Crystal; Space group; System; Functional; Remark; Result
manganese bismuthide; P6_3/mmc; antimony substituting for bismuth, doped with 25% antimony; r²SCAN; doubtful; "electronic density of states near the Fermi level (within about 0.4 eV) 0.381 states/eV per atom; spin polarization near EF 14.83 %"
BaSr2Ca15; C2/m; -; GGA-PBE; -; volume 44.5 Å³ per atom
yttrium(III) oxide; R-3c; mercury substituting for yttrium, substituted fraction x = 1/12; GGA-PBE; -; "lattice parameter along the a axis 5.813 Å; cell length c 15.24 Å; average bond length at the dopant site (6 nearest neighbors) 2.409 Å; volume change per atom 0.656 %"
CoNiSi2As2; R3m; (11-20) facet, 6.1-Å-thick slab; GGA-PBE; -; vacuum work function 4.77 eV
CoFe; Cmmm; (100) facet, 9.9-Å-thick slab; r²SCAN; -; magnetization M 2.38 μB/atom
AlAs; -; (001) film, about 8 Å thick; GGA-PBE; -; electronic density of states near the Fermi level (within about 0.2 eV) 0.528 states/eV per atom
HfTiNb2O8; C222; -; GGA-PBE; -; calculated E_gap 0.00 eV
W3MoS8; Pmm2; neutral sulfur-on-tungsten antisite defect (site 1 of 3), 24-atom supercell, referenced to the pure elements; DFT-LDA; doubtful: it includes the strain energy of another functional's geometry; defect formation energy 5.54 eV
Ta3NbN4O4; Cm; carbon substituting for nitrogen (next to 1 Nb and 1 Ta), doped with 8.33% carbon; r²SCAN; -; "total magnetic moment per cell 1 μB; largest single-site spin moment (m_max) 0.304 μB"
Bi4Sb2Te9; -; lead substituting for antimony in a sheet, substituted fraction x = 1/4; DFT-LDA; -; vacuum work function 5.38 eV
zinc(II) oxide; Immm; neutral zinc vacancy defect, -1% biaxial strain in the (110) plane, 32-atom supercell; DFT-LDA; -; "total magnetic moment per cell 1.968 μB; largest single-site spin moment (m_max) 0.144 μB"
β-titanium(III) chloride; P6_3/mcm; neutral interstitial chlorine, 24-atom host supercell, Ti-rich regime; PBE+D3(BJ); -; defect formation energy 2.54 eV